Computed values

formula & system & theory & remark & C 1s core-level binding energy relative to E$_{F}$ (calibrated against one experimental peak) [eV] \\
\hline
pristine ruthenium (0001) substrate & C atom (in C2H5; bonded to 3 H and C) of the adsorbed product of the step ZnEt2 → ZnEt* + Et*, coverage 0.99 per nm² & r2SCAN ΔSCF on r2SCAN+rVV10 geometries & its lab check passed, but had no case like this; the product may have lower forms & 284.43 \\